Calculated properties

formula & case & theory & remark & result \\
\hline
reaction Ru(Me-amd)2(CO)2* → Ru(Me-amd)(CO)2* + Me-amd* on Al-terminated RuAl(100) precovered with 13.6 H per nm² & 1.61 nm² cell, Me-amd: N,N'-dimethylacetamidinate & rev-vdW-DF2 & this method missed its lab check on clean surfaces' barriers; the barrier may be far too high, as the path may not begin at the reactant's lowest pose; any barrier to entering the layer is left out; DFT didn't follow the whole path & energy of the activated complex relative to the reactant in the gas phase -2.35 eV \\
the reaction SiH3CH3* → SiH2CH3* + H* on Ni/Si-terminated NiSi(111) precovered with 8.6 CO per nm² & 1.16 nm² cell & RPBE//rev-vdW-DF2 & the surface itself rearranges & energy of the activated complex relative to the reactant in the gas phase 1.80 eV; difference in gas-referenced transition-state energy between the covered and clean surfaces (covered − clean) 1.32 eV \\
surface reaction CH$_{3}$CH$_{2}$OH_ads → CH$_{3}$CHOH_ads + H_ads on Ru(0001) with 2.0 × 10¹⁴ cm⁻² of preadsorbed CH$_{2}$CHCHCH$_{2}$ & in-plane cell area 1.02 nm² & RPBE//rev-vdW-DF2 & any barrier to entering the layer is left out & energy of the activated complex relative to the reactant in the gas phase 1.18 eV \\
surface reaction MoCl$_{5}$_ads → MoCl$_{4}$_ads + Cl_ads on Mo(321) with 7.2 × 10¹⁴ cm⁻² of preadsorbed CH$_{3}$ & in-plane cell area 1.11 nm² & RPBE//rev-vdW-DF2 & the layer rearranges into a higher form than its reference, and a lower one may exist; the search may have missed a lower arrangement of the layer & energy of the activated complex relative to the reactant in the gas phase 0.92 eV \\
reaction SiHCl3* → SiHCl2* + Cl* on Si-terminated PtSi(011) (axes b < a < c) precovered with 6.3 Cl per nm² & in-plane cell area 1.58 nm² & RPBE//rev-vdW-DF2 & the barrier may be too high, as the path starts above the reactants' lowest state; the surface itself rearranges & energy of the activated complex relative to the reactant in the gas phase 3.59 eV \\
surface reaction SiH$_{2}$Cl$_{2}$* → SiHCl$_{2}$* + H* on CsCl-type RuSi (110), Ru/Si-terminated, carrying 14.4 Si per nm² beforehand & in-plane cell area 0.97 nm² & RPBE//rev-vdW-DF2 & - & energy of the activated complex relative to the reactant in the gas phase 1.02 eV \\
N$_{2}$H$_{4}$* → NH$_{2}$NH* + H* on Rh(211) with 1.7 hfac ligands per nm² preadsorbed & 1.78 nm² cell, hfac: hexafluoroacetylacetonate & optB88-vdW//rev-vdW-DF2 & the same calculation in rev-vdW-DF2 missed its lab check on clean surfaces' barriers; the layer has a lower arrangement that the search missed; the barrier may be too high, as the path starts above the reactants' lowest state; the layer rearranges into a higher form than its reference, and a lower one may exist; the search may have missed a lower arrangement of the layer; any barrier to entering the layer is left out & energy of the activated complex relative to the reactant in the gas phase -1.00 eV \\
surface reaction HCOOH_ads → COOH_ads + H_ads on Ir(111) with 3.9 × 10¹⁴ cm⁻² of preadsorbed CO & in-plane cell area 1.03 nm² & optB88-vdW//rev-vdW-DF2 & the same calculation in rev-vdW-DF2 missed its lab check on clean surfaces' barriers; any barrier to entering the layer is left out & energy of the activated complex relative to the reactant in the gas phase 0.14 eV \\
reaction Ni(Me-amd)2* → Ni(CH3NC(CH3)NCH2)(Me-amd)* + H* on Al/Ni-terminated NiAl(110) precovered with 5.5 C2H5 per nm² & 1.64 nm² cell, Me-amd: N,N'-dimethylacetamidinate & optB88-vdW//rev-vdW-DF2 & the same calculation in rev-vdW-DF2 missed its lab check on clean surfaces' barriers; the barrier may be far too high, as the path may not begin at the reactant's lowest pose; counts from the reactant's rearranged layer; the top may be too high, as its layer is in a higher form than the reactant's; the search may have missed a lower arrangement of the layer; getting through the layer probably has a higher barrier & energy of the activated complex relative to the reactant in the gas phase 0.90 eV \\
Si$_{2}$Cl$_{6}$* → SiCl$_{2}$SiCl$_{3}$* + Cl* on Co-precovered Co/Si-terminated CoSi(100) (20.5 Co/nm²) & in-plane cell area 1.17 nm² & rev-vdW-DF2 & this method missed its lab check on clean surfaces' barriers; further bonds break past the saddle & energy of the activated complex relative to the reactant in the gas phase -0.81 eV \\
SiH$_{3}$N(CH$_{3}$)$_{2}$* → SiH$_{2}$N(CH$_{3}$)$_{2}$* + H* on Cl-precovered, Si-terminated tetragonal MoSi$_{2}$(112) (8.1 Cl/nm²) & in-plane cell area 1.24 nm² & optB88-vdW//rev-vdW-DF2 & the same calculation in rev-vdW-DF2 missed its lab check on clean surfaces' barriers; the layer has a lower arrangement that the search missed; the saddle has no imaginary mode on a rigid slab; the surface itself rearranges; may include a further rebuilding of the surface & energy of the activated complex relative to the reactant in the gas phase 0.78 eV \\
SiH$_{2}$Cl$_{2}$* → SiHCl$_{2}$* + H* on Si-terminated NbSi$_{2}$(10$\bar{1}$2) with 13.7 Si/nm² preadsorbed & in-plane cell area 1.53 nm² & RPBE//rev-vdW-DF2 & the layer has a lower arrangement that the search missed; the surface itself rearranges & energy of the activated complex relative to the reactant in the gas phase 0.99 eV \\